* TaNbSi, (110) film, about 9 Å thick ({112} on the underlying tetragonal axes), with W for the outermost Ta: PBEsol E_vac − EF 4.2 eV
* MgZrCo2(110) surface in #225, 4.3 Å thin film: HSE06 electronic DOS in a window of about ±0.2 eV centered on the Fermi energy 0.649 states/eV per atom
* Sr4MgZnSbAs3 in #8: MACE-MPA-0+D3(BJ) (machine-learned potential) bulk modulus 43 GPa
* Zr2PdAu in #123, Au_Pd[0] center, 32-atom supercell, elemental reference states: PBEsol ΔEf 0.2 eV
* Pd5Ag3(110) surface in #69, 4.5 Å thin film: EAM (force field) surface energy per unit area 1.3 J m-2
* ordered InSe0.5S0.5 in #186, 2D slab, 1-layer: HISS (remark: doubtful) electron affinity χ 4.2 eV
* Ba2RuN2 in I4/mmm, neutral N vacancy, 25-atom cell, from the pure elements: vdW-DF-cx (remark: doubtful: it includes the strain energy of another functional's geometry) ΔEf 3.3 eV
* Mg4Ta3TiN8 in #166, Vac_N[0] center (next to 3 Mg, 2 Ta and 1 Ti), 32-atom supercell, elemental reference states: PBEsol ΔEf 3.3 eV